DFT results

Compound  Space group  System  Functional  Remark  Result
Ti–Ba pair (neutral atoms, isolated)  -  lowest electronic state found, relative to the separate atoms  scalar-relativistic LDA  not checked against measurements  pair potential V(r) at r = 2.2 Å -0.843 eV; pair potential V(r) at r = 2.4 Å -1.532 eV; pair potential V(r) at r = 2.6 Å -1.779 eV
amorphous InGaZnO4 of low density (4.75 g/cm³)  -  Zn atom (bonded to 4 O; 3.86 Å from the defect) at an O vacancy (charge +2; the missing O was bonded to 3 In and 1 Ga; nearest metals In at 2.4 Å, In at 2.6 Å, Ga at 2.7 Å, In at 3.0 Å and Zn at 3.6 Å)  HSE06 on r2SCAN geometries  such values missed their lab check; a learned potential made the glass; the structure isn't a minimum in HSE06; includes a lasting rearrangement of the glass  ⁶⁷Zn C_Q -23.8 MHz
O–In pair (neutral atoms, isolated)  -  lowest electronic state found, relative to the separate atoms  scalar-relativistic Hartree-Fock  not checked against measurements  pair potential V(r) at r = 1.1 Å 40.05 eV; pair potential V(r) at r = 1.2 Å 24.27 eV; pair potential V(r) at r = 1.3 Å 14.05 eV; pair potential V(r) at r = 1.4 Å 7.595 eV; pair potential V(r) at r = 1.5 Å 3.657 eV; pair potential V(r) at r = 1.6 Å 1.308 eV
β-Si3N4  P63/m  C on Si's site, charge -2, C relaxed off the site, no free-carrier scattering, 1e20 defects/cm³  PBEsol (partly with r2SCAN force constants) + T-matrix and Boltzmann transport  the same calculation in r2SCAN missed its lab check on dopants that give free carriers; this method makes the pure crystal's conductivity far too high  mean rate of pure mass-difference scattering of phonons by defects at 2 THz 0.049 ns⁻¹; mean rate of pure mass-difference scattering of phonons by defects at 3 THz 0.29 ns⁻¹; mean rate of pure mass-difference scattering of phonons by defects at 4 THz 0.67 ns⁻¹; mean rate of pure mass-difference scattering of phonons by defects at 6 THz 4.1 ns⁻¹; mean rate of pure mass-difference scattering of phonons by defects at 8 THz 14 ns⁻¹; mean rate of pure mass-difference scattering of phonons by defects at 12 THz 23 ns⁻¹
indium zinc oxide (amorphous, 1 In per 3 Zn)  -  O atom (neighbours Zn at 1.99 Å (which has 4 O), In at 2.06 Å (4 O), In at 2.18 Å (5 O), In at 2.44 Å (5 O); 2.7 Å from the defect) at an O vacancy (charge 0; the missing O was bonded to 2 In and 1 Zn; nearest metals Zn at 1.6 Å, In at 1.9 Å, In at 2.3 Å, Zn at 2.7 Å and Zn at 3.1 Å), 1 eV broadening, energy scale calibrated to ZnO's measured peak  LAK with a full core hole on r2SCAN geometries  such values missed their lab check; a learned potential made the glass; it may ionize in a larger cell  onset energy of the oxygen K-edge NEXAFS spectrum at the 0.25 Mb level 531.23 eV; O K-edge XAS centroid (528–548 eV) 538.15 eV; O K-edge absorption peak energy (single peak) 536.4 eV
hydroxylated (101) surface of α-cristobalite SiO$_{2}$, 4.9 OH nm⁻², all single silanols  -  reaction La-O-H* + Hf(NMe2)4 → La-O-Hf(NMe2)3* + HNMe2 (next cycle's ligand exchange; following O-H* + LaCp3 → O-La(C5H5)2* + CpH and then O-La(C5H5)2* + H2O → O-La(C5H5)(OH)* + CpH and then O-La(C5H5)(OH)* + H2O → O-La(OH)2* + CpH; the grafted La is bonded to two O and two OH of the surface), 1.63 nm² cell  ωB97M-V//r2SCAN+rVV10  not checked against measurements; other bonds change too  adsorption energy before reaction (negative if bound) -2.72 eV
interstitially incorporated Al in amorphous Mo$_{2}$C  -  relaxed from the largest voids, mean over sites  DFT-r2SCAN  not checked against measurements; a learned potential made the glass  E$_{sol}$ (ref. bulk Al) 0.85 eV
Ru–Sn pair (neutral atoms, isolated)  -  lowest electronic state found, relative to the separate atoms  scalar-relativistic Hartree-Fock  not checked against measurements  pair potential V(r) at r = 0.35 Å 8579.2 eV; pair potential V(r) at r = 0.4 Å 5899.4 eV; pair potential V(r) at r = 0.45 Å 4243.9 eV; pair potential V(r) at r = 0.5 Å 3152.4 eV; pair potential V(r) at r = 0.6 Å 1809.5 eV; pair potential V(r) at r = 0.7 Å 1037.8 eV
non-crystalline In–Ga–Zn oxide with [In]:[Ga]:[Zn] = 2:1:3  -  O atom (bonded to 1 In, 1 Ga and 2 Zn; 2.84 Å from the defect) at an O vacancy holding one H (charge +1; as H on metal; the missing O was bonded to 1 In, 2 Ga and 1 Zn; nearest metals Ga at 1.8 Å, Zn at 2.0 Å, Ga at 2.3 Å, In at 2.6 Å and In at 3.3 Å)  DFT-r2SCAN  such values missed their lab check; a learned potential made the glass  C_Q (e²qQ/h) of ¹⁷O -2.33 MHz; η$_{Q}$ 0.38
indium zinc oxide (amorphous, 2 In per 1 Zn)  -  O atom (bonded to 2 In and 2 Zn; 2.76 Å from the defect) at an O vacancy holding two H (charge 0; as two H on metals; the missing O was bonded to 2 In and 2 Zn; nearest metals In at 2.1 Å, Zn at 2.2 Å, Zn at 2.3 Å, In at 2.3 Å and Zn at 3.3 Å)  DFT-r2SCAN  such values missed their lab check; a learned potential made the glass; the sign means little, as η is near 1  C_Q (e²qQ/h) of ¹⁷O 1.52 MHz; η$_{Q}$ 0.91
SiO$_{2}$ on (111)-oriented Si (structure model 2)  -  Si dangling bond (backed by three Si, a centre of the Pb family) near the interface, 1.6 Å into the Si from interface 1  TASK  one site in one model; one charge is only metastable; the same calculation in HSE06 failed its lab check  ε(+1/0) − E$_{VBM}$, Si -0.31 eV
α-Al$_{2}$O$_{3}$  -  germanium substituting for aluminum paired with hydrogen in an interstitial position (Ge$_{\mathrm{Al}}$–H$_{\mathrm{i}}$), charge 0, C3 symmetry  PBEsol at r2SCAN's lattice  -  bond length r(H–Ge) in the defect centre 1.507 Å